Computed values

NbWCo6 (P-6m2); r2SCAN meta-GGA; E_f 0.04 eV per atom